{"formula": "Si–O bond hydrolysis of Si(OH)F2-OH in water", "case": "associative mechanism, in pure water, 3 extra water molecules treated explicitly", "xc": "ωB97M-V/C-PCM//B3LYP-D4", "remark": "this method missed its lab check; the change with temperature is unreliable", "log10 k (Eyring, per bond, k in s⁻¹, 80 °C, pure water)": 5.7, "log10 k (Eyring, per bond, k in s⁻¹, 160 °C, pure water)": 5.3}
{"formula": "encounter complex of PtF6 and (CH3)3CNH2 in the gas-phase protolysis yielding Pt((CH3)3CNH)F5 and HF", "case": "triplet electronic state", "xc": "PBE0-D3(BJ)//ωB97X-D3(BJ)", "remark": "not checked against measurements; strong spin-orbit coupling is left out", "H − H(separated reactants) at 298 K [kJ/mol]": -225.6}
{"formula": "OH-terminated α-cristobalite SiO2(101) with 4.9 single Si-OH groups per nm²", "case": "band of the antisymmetric C-H stretch of CH3 bonded to Si (6 modes per cell) at the reacting site before the step O-SiMe3* + ZrCp(NMe2)3 → O-Zr(C5H5)(NMe2)2* + SiMe3(NMe2) (earlier: SiMe3(NMe2) binds at O-H and loses NMe2 as HNMe2), 1.6 nm² supercell", "xc": "r2SCAN+rVV10", "remark": "such values missed their lab check in r2SCAN+rVV10", "ω_harm (lowest mode of the band) [cm⁻¹]": 3089, "highest harmonic normal-mode frequency within the band [cm⁻¹]": 3098, "harmonic wavenumber ν̃ probed by a surface-normal electric field [cm⁻¹]": 3097, "harmonic wavenumber for an electric field parallel to the surface [cm⁻¹]": 3091}
{"formula": "bare Rh(111)", "case": "ordered monolayer of the carboxylic acid C8H8O2 (R-COOH → RCOO* + ½ H2, R = benzyl), 4.6 molecules per nm², 2 per cell", "xc": "r2SCAN+rVV10 on rev-vdW-DF2 geometries", "remark": "not checked against measurements", "SAM formation energy per molecule vs the unfunctionalized surface and gas-phase precursor (negative if exothermic) [eV]": -1.40, "substrate work function before coating [eV]": 5.25}
{"formula": "bare Mo(110)", "case": "band of the rock of CH3 bonded to C (mixed with the C-C stretch of CH3 bonded to C; the highest in wavenumber of 8 such; 2 modes per cell) at the reacting site after the step SiH3(NiPr2) → SiH3* + NiPr2*, 1.1 nm² cell", "xc": "DFT (PBEsol)", "remark": "not checked against measurements; the product may have lower forms", "surface-normal component of the infrared intensity per cell [km/mol]": 7.4}
{"formula": "non-crystalline In–Ga–Zn oxide with [In]:[Ga]:[Zn] = 4:1:1", "case": "O atom (bonded to 3 In; 2.54 Å from the defect) at an O vacancy with one H 2.5 Å away (charge -1; as H on metal; the missing O was bonded to 4 In; the metals nearest to the vacant site are In at 1.9 Å, In at 2.0 Å, In at 2.0 Å, In at 2.4 Å and In at 3.7 Å)", "xc": "LAK on r2SCAN geometries", "remark": "such values missed their lab check; a learned potential made the glass; the structure isn't a minimum in HSE06; it may ionize in a larger cell; metals trap two of the electrons, and in HSE06 such forms are almost never as stable as charge +1; includes a lasting rearrangement of the glass", "¹⁷O QCC (C_Q) [MHz]": 5.13}
{"formula": "hexagonal Si2Ta", "sg": "P6222", "case": "free-standing (0001) slab, 1.31 nm thick,, number of atomic layers: 6, T: 300 K, transport axis: [10-10]", "xc": "PBEsol on rescaled r2SCAN geometries", "remark": "not checked against measurements", "ballistic Landauer conductance per unit width at μ − E_F = -0.2 eV [G₀/nm]": 9.77, "ballistic Landauer conductance per unit width at μ − E_F = -0.1 eV [G₀/nm]": 9.12, "ballistic Landauer conductance per unit width at μ − E_F = +0.1 eV [G₀/nm]": 9.56, "ballistic Landauer conductance per unit width at μ − E_F = +0.2 eV [G₀/nm]": 9.09}
{"formula": "β-phase Si3N4(0001) with surface densities of 6.0 nm⁻² for fluorine and 6.0 nm⁻² for NH", "case": "ligand transfer F* + AlCl2(CH3) → Cl* + AlFCl(CH3), which hands Cl to a top Si atom (originally bonded to 3 N and 1 F), surface unit cell of 1.50 nm²", "xc": "transition-state theory on r2SCAN+rVV10", "remark": "this method missed its lab check on barriers; a higher saddle may lie on the way; a lower path may exist", "log10 of the gas-surface reaction rate per open site in s⁻¹ at 1 Torr and 150 °C, gas phase as the initial state": -7.5, "log10 of the gas-surface reaction rate per open site in s⁻¹ at 1 Torr and 250 °C, gas phase as the initial state": -6.1, "log10 of the gas-surface reaction rate per open site in s⁻¹ at 1 Torr and 350 °C, gas phase as the initial state": -5.1, "log10(k/s⁻¹) from the adsorbed state at 150 °C": -5.4, "log10(k/s⁻¹) from the adsorbed state at 250 °C": -2.0, "log10(k/s⁻¹) from the adsorbed state at 350 °C": 0.3}
{"formula": "CuAu-I ordered In0.5Ga0.5As", "sg": "P-4m2", "case": "interstitial hydrogen atom paired with an interstitial hydrogen atom (H_{i}–H_{i}), In and Ga in alternate (001) planes (the real alloy is mostly random), charge 0, Cs symmetry, local vibrational mode: the highest of 4, mainly a stretch of H-H", "xc": "HSE06 at r2SCAN's lattice", "ω_harm (64-site cell, 1 k-point) [cm⁻¹]": 4158}
{"formula": "non-crystalline In–Ga–Zn oxide with [In]:[Ga]:[Zn] = 2:3:1", "case": "O atom (bonded to 1 In and 2 Ga at 1.83 to 2.13 Å) (the higher in coupling of 2 such), quenched sample no. 7, free of defects", "xc": "LAK on r2SCAN geometries", "remark": "such values missed their lab check; a learned potential made the glass", "¹⁷O QCC (C_Q) [MHz]": 5.12}
{"formula": "amorphous In-Ga-O with In:Ga = 2:1", "case": "O atom (bonded to 3 In and 1 Ga; 3.55 Å from the defect) at an O vacancy (charge 0; the missing O was bonded to 2 In and 1 Ga; nearest metals Ga at 1.6 Å, In at 1.9 Å, In at 2.6 Å, Ga at 3.1 Å and In at 3.6 Å)", "xc": "LAK on r2SCAN geometries", "remark": "such values missed their lab check; a learned potential made the glass", "¹⁷O QCC (C_Q) [MHz]": -2.01}
{"formula": "GaSb (F-43m) with S replacing 3.12% of the Sb atoms (5.5×10²⁰ cm⁻³)", "case": "periodically repeated neutral impurity, at the pure host's r2SCAN+rVV10 lattice constants, SOC not included", "xc": "TASK on r2SCAN geometries", "remark": "the same calculation in HSE06 missed its lab check", "shift of the absorption onset to higher energy on filling the rigid bands of the undoped host with as many electrons [eV]": 0.606, "electron optical mass (pristine host, rigid-band model, same carrier concentration) [mₑ]": 0.176, "unscreened intraband plasma energy ħω_p of the dopant-free host with the Fermi level rigidly shifted to the same electron density [eV]": 2.08}
{"formula": "isolated Nb atom on substrate-free 1T-TiS2 single layer with a cross-layer S vacancy pair on nearest-neighbour top and bottom sites", "case": "at the transition state for crossing the sheet", "xc": "r2SCAN+rVV10", "deformation energy of the sheet [eV]": 2.06}
{"formula": "borophosphosilicate glass (BPSG) with 3 B and 2 P atoms per 14 Si atoms (Si28B6P4O75 cell)", "case": "reaction Si-O + H2S → Si-SH + H-O of one molecule with one Si-O bond, lowest identified by screening such bonds", "xc": "rev-vdW-DF2 on r2SCAN+rVV10 geometries", "remark": "barely checked against measurements; the glass is a bond-switching model; probably about 0.2 eV too low, to judge by coupled cluster on molecules; includes a lasting rearrangement of the glass", "energy of the transition state with respect to the separated reactants (free molecule and glass) [eV]": 0.88}
{"formula": "an O vacancy near the interface of Al2O3 on As-terminated In0.5Ga0.5As(001)", "case": "1.8 Å into the amorphous Al2O3 from interface 1, the upper As-terminated (001) face of In0.5Ga0.5As against Al2O3, total charge +2, reaction: H in the O vacancy + H on a nearby anion → the vacancy + H2", "xc": "HISS + transition-state theory with a kT/h prefactor", "remark": "one path at one site in one model; the H2 is bound to the site; not checked against measurements", "log10 of the ZPE-corrected reverse rate constant in s⁻¹ at 125 °C": 8.2, "log10 of the ZPE-corrected reverse rate constant in s⁻¹ at 400 °C": 10.4}
{"formula": "intermediate in the aqueous cleavage of the Si-As bond of SiH2(OH)-AsH2 (a cluster model of arsenic-doped silicon) by water (helped by H3PO4)", "case": "3 further explicit waters, etchant at 1 mol/L, direct path with no adduct; at this point: with the bond whole", "xc": "ωB97M-V/SMD//B3LYP-D4", "WBI of the Si–As bond to the leaving group": 0.80, "intrinsic atomic orbital (IAO) charge on the Si center [e]": 1.06, "IAO partial charge of the leaving arsenic atom [e]": 0.47}
{"formula": "non-crystalline In–Ga–Zn oxide with [In]:[Ga]:[Zn] = 1:4:1", "case": "O atom (neighbours Zn at 1.97 Å (which has 4 O), Zn at 2.00 Å (5 O), Ga at 2.06 Å (5 O), In at 2.25 Å (5 O)), defect-free, quenched sample 6, rearranged to a lower-energy structure, broadened by 1 eV, energy axis aligned to the experimental ZnO peak", "xc": "r2SCAN with half a core hole", "remark": "not checked against measurements; a learned potential made the glass", "O K-edge σ_abs at peak 1 of 4 [Mb]": 1.08, "absolute height of the 2nd of 4 peaks in the oxygen K-edge absorption spectrum [Mb]": 1.24, "σ_peak (O K-edge XAS, peak 3 of 4) [Mb]": 0.95, "σ_peak (O K-edge, peak 4 of 4) [Mb]": 0.94}
{"formula": "bare Ir(111)", "case": "band of the bend of IrH bonded to 9 Ir (the lower in wavenumber of 2 such; one mode per cell) at the reacting site before the step Br* + H* → HBr (earlier: HBr dissociates at a bond to H), 1.0 nm² cell", "xc": "rev-vdW-DF2", "remark": "not checked against measurements", "surface-normal component of the infrared intensity per cell [km/mol]": 0.0}
{"formula": "third transition state in the aqueous cleavage of the Si-N bond of SiCl(OH)2-NHSiH3 (a cluster model of nitride with leftover Cl) by F⁻ with NH4⁺", "case": "3 further explicit waters, etchant at 1 mol/L, its parts already together, associative path; at this point: H transfer", "xc": "B3LYP-D4/C-PCM", "Si-N bond distance (bond to the leaving group) [Å]": 2.044, "magnitude of the imaginary wavenumber [cm⁻¹]": 594}
{"formula": "pristine TiN (100) facet", "case": "Br atom (bonded to Ti of the surface) of adsorbed atomic Br, 0.86 nm⁻² coverage", "xc": "r2SCAN on r2SCAN+rVV10 geometries", "Bader charge on Br in the ground state [e]": -0.70, "Br Bader charge (core-hole state, incl. hole charge) [e]": -0.01, "change in adsorbate Bader electron population from the ground state to the core-hole state (overestimates electron transfer)": 0.32}
{"formula": "amorphous In-Ga-O with In:Ga = 1:5", "case": "O atom (bonded to 3 Ga; 2.83 Å from the defect) at an O vacancy with one H 2.8 Å away (charge -1; as H on metal; the missing O was bonded to 3 Ga; the metals nearest to the vacant site are Ga at 1.5 Å, Ga at 1.7 Å, Ga at 2.2 Å, Ga at 3.2 Å and Ga at 3.3 Å)", "xc": "DFT (r2SCAN)", "remark": "such values missed their lab check; a learned potential made the glass; metals trap two of the electrons, and in HSE06 such forms are almost never as stable as charge +1", "¹⁷O QCC (C_Q) [MHz]": 5.24, "EFG asymmetry parameter η": 0.64}
{"formula": "Si", "case": "arsenic on a lattice site paired with arsenic on a lattice site (As_{Si}–As_{Si}), spin-polarized, total moment 1 μB at charge state +1 and 0 μB at charge state 0", "xc": "DFT (r2SCAN)", "remark": "it has rearranged away from the named sites; the pair isn't bound at some charges; one vibration describes it poorly; such barriers missed their lab check, and real ones can be far lower", "classical hole-capture energy barrier from the crossing of the configuration-coordinate curves, initial charge 0 [eV]": 0.00}
{"formula": "the gas-phase protolysis WCl5 + PH3 → W(PH2)Cl4 + HCl", "xc": "transition-state theory with Eckart tunneling on CCSD(T)//ωB97X-D3(BJ)", "remark": "the same calculation in ωB97M-V missed its lab check on rates; strong spin-orbit coupling is left out; its basis overbinds saddles with such heavy atoms, so the barrier is probably too low", "log10 k_HPL at 100 °C (k in cm³/molecule/s)": -23.4, "log10 k_HPL at 200 °C (k in cm³/molecule/s)": -21.3, "log10 k_HPL at 300 °C (k in cm³/molecule/s)": -19.9, "log10 k_HPL at 400 °C (k in cm³/molecule/s)": -18.8}
{"formula": "hydroxylated wz-ZnO(0001) with 5.6 bridging OH per nm²", "case": "reaction OH* + EtOH → OEt* + H2O (surface group's replacement), surface cell area 1.08 nm²", "xc": "HSE06-D3(BJ)//r2SCAN+rVV10", "remark": "not checked against measurements; a barrierless path may exist; a higher saddle may lie on the way; a lower path may exist; the polar slab has an unscreened field; the product isn't quite the equation's; the saddle covers only a later part of the step", "forward barrier from the beginning of the reaction path [eV]": 0.08, "ΔE_TS with reactants at infinite separation as reference [eV]": -1.24, "overall energy barrier including desorption (largest rise from any state to a later one) [eV]": 1.15}
{"formula": "ordered Hf0.5Zr0.5O2", "sg": "P-1", "case": "interstitial fluorine atom (F_{i}), atomically ordered alloy", "xc": "DFT (r2SCAN)", "remark": "the guest may have taken a host atom's site", "d_min(F–Hf), q = +3 [Å]": 2.15}
{"formula": "hydroxylated monoclinic ZrO2(-111), with 4.5 bridging OH per nm²", "case": "band of the bend of OH bonded to Hf and two Zr (the lower in wavenumber of 2 such; one mode per cell) at the reacting site before the step O-HfCl3* + H2O → O-HfCl2(OH)* + HCl (earlier: HfCl4 binds at O-H and loses Cl as HCl), 1.3 nm² cell", "xc": "r2SCAN+rVV10", "remark": "not checked against measurements", "surface-normal component of the infrared intensity per cell [km/mol]": 9.1}
{"formula": "amorphous Ga-Zn-O with Ga:Zn = 1:1", "case": "O atom (bonded to 2 Ga and 1 Zn; 3.10 Å from the defect) at interstitial H (charge +1; as a hydroxyl; nearest metals Ga at 2.4 Å, Zn at 2.6 Å, Zn at 2.9 Å, Ga at 3.2 Å and Zn at 3.2 Å)", "xc": "LAK on r2SCAN geometries", "remark": "such values missed their lab check; a learned potential made the glass; includes a lasting rearrangement of the glass", "¹⁷O QCC (C_Q) [MHz]": 5.31}
{"formula": "bare C54-TiSi2(001)", "case": "surface Ti atom (bonded to 8 Si, and to S of the adsorbate; level with the adsorbate-free surface's top heavy atom) beside reacted SO2 (split into 2 × O (on Si and Ti) and S (on Si and Ti)), coverage 0.64 per nm²", "xc": "RPBE ΔSCF on r2SCAN+rVV10 geometries", "remark": "its lab check passed, but had no case like this; the thin slab distorts; the surface is metastable, as it has a lower form; its calibration, in a metal, may not carry over; other products may be lower", "Ti 2p3/2 BE (vs. E_F, one-point calibration to experiment) [eV]": 453.96}
{"formula": "amorphous Ga-Zn-O with Ga:Zn = 5:1", "case": "Ga atom (neighbours O at 1.81, 1.84 and 1.86 Å; nearest metal Ga at 2.84 Å; 1.74 Å from the defect) with the most spin in its sphere at an O vacancy with one H 2.3 Å away (charge 0; as H on metal; the missing O was bonded to 3 Ga; the metals nearest to the vacant site are Ga at 1.6 Å, Ga at 1.7 Å, Ga at 1.9 Å, Zn at 3.2 Å and Ga at 3.3 Å)", "xc": "LAK on r2SCAN geometries", "remark": "not checked against measurements; a learned potential made the glass; the isotropic part lacks core polarization; this form is never the stable one in HSE06", "isotropic ⁶⁹Ga hyperfine interaction A_iso [MHz]": 1684, "⁶⁹Ga hyperfine tensor eigenvalue closest to zero [MHz]": 1617, "⁶⁹Ga hyperfine principal value (intermediate in magnitude) [MHz]": 1618, "largest-magnitude ⁶⁹Ga A-tensor principal component [MHz]": 1817}
{"formula": "cubic AsB", "case": "silicon at the boron position paired with a vacancy on the boron sublattice (Si_{B}–V_{B}), minimum-energy configuration at every charge state", "xc": "DD-r2SCAN", "remark": "the spin is unsure; not checked against measurements", "(0/-) CTL above the VBM [eV]": 0.78, "∂(ε(0/-1) − E_VBM)/∂P [meV/GPa]": -2, "pressure coefficient of the energy separation from the (0/-1) level up to the CBM [meV/GPa]": -4}
{"formula": "bare β-Ga2O3(010)", "case": "C atom (in C4F5; bonded to 2 F and C, and to Ga of the surface) of reacted hexafluorobutadiene (split into F (on Ga) and C4F5 (on Ga and O)), coverage 0.73 per nm²", "xc": "r2SCAN ΔSCF on r2SCAN+rVV10 geometries", "remark": "not checked against measurements; the surface is metastable, as it has a lower form; other products may be lower", "ΔE_B(C 1s) relative to C coordinated by 2 F and one C in C4F6 gas [eV]": -2.23, "initial-state C 1s CLS vs. C with 2 F and one C as nearest neighbors in C4F6 vapor [eV]": -0.75, "final-state contribution to the C 1s core-level shift relative to C bonded to 2 F and C in gas-phase C4F6 [eV]": -1.48}
{"formula": "wurtzite-phase AlN (0001) layer between two grounded Ru (0001) contacts", "case": "8 cation planes thick, hcp Ru strained to fit the film, abrupt single-domain model, with 1/3 N added for each outermost cation at its top interface, polarized away from the top interface, at the interface that the polarization points away from", "xc": "r2SCAN+rVV10", "remark": "not checked against measurements", "distance along the interface normal from the film's last cations to the 1st electrode layer [Å]": 2.92, "intralayer buckling of the electrode's 1st layer [Å]": 0.07, "electrode Bader charge (half nearest the interface) [e/nm²]": 3.99, "mean QTAIM charge of the outermost N atoms in the film [e]": -1.62, "maximum height of the film's N atoms above its outermost cation plane [Å]": 1.80}